Compound  Space group  Case  experiment  Theory  Formation energy [eV/atom]
Co5Fe4Ge3O16  No. 5  -  -  r2SCAN  -1.5
BaF2  P4/nmm  -  BaF2 (Fm-3m): formation enthalpy = -286.9 kcal/mol (single crystal, 298 K)  r2SCAN  -4.1
K3Sc2Bi3  No. 59  -  -  r2SCAN  -0.6
NaSmS2  No. 166  -  -  vdW-DF-cx  -1.9
CaZrSi2O7  No. 5  -  -  HSE06  -3.2
GdCuAu  No. 62  -  -  r2SCAN  -0.6
TaO  No. 221  no spin  -  PBE  -2.0
CaSnO3  Pnma  -  -  r2SCAN  -2.5
Ge3N4  No. 194  -  Ge3N4 (phase not stated): formation enthalpy = -15.7 kcal/mol (298 K)  r2SCAN  0.1
Na2CdO2  No. 14  -  -  r2SCAN  -1.3
alpha′H-Ca2SiO4  Pnma  -  formation enthalpy = -2318 kJ/mol (γ Ca-olivine, 298 K)  r2SCAN  -3.3
Mg3PoSe2  Cc  -  -  r2SCAN+rVV10  -1.2
CaTm2O4  No. 227  -  -  PBE  -3.4
LaPtPb  P63/mmc  -  -  r2SCAN  -0.9
AlHSe  No. 11  -  -  r2SCAN  -0.6
NbRhSb  No. 62  -  -  PBE  -0.3